Calculated properties

According to PBEsol on HSE06 geometries, the P_Si–Vac_Si center in 3C-SiC [F-43m] (3C polytype, charge 0, spin 3/2, about Cs symmetry, nucleus: C with 3 Si at 1.84 Å, with the most spin) has a ¹³C Fermi contact term a of 33.2 MHz, an axial component b of the carbon-13 hyperfine tensor (A∥ = a + 2b) of 17.1 MHz and a spin-up minus spin-down electron count in the atom's Voronoi cell of 0.605 electrons.
At the DD-PBE0 on HSE06 geometries level, Mg on C's site next to a vacancy of C in C [Fd-3m] (charge -2, spin 1, about D3d symmetry, nucleus: C with 4 C at 1.53 to 1.55 Å, 2.43 Å from the atom with the most spin, mean of 6 alike) shows a ¹³C Fermi contact term a of 6.30 MHz, an axial component b of the carbon-13 hyperfine tensor (A∥ = a + 2b) of 1.09 MHz and a spin-up minus spin-down electron count in the atom's Voronoi cell of 0.015 electrons.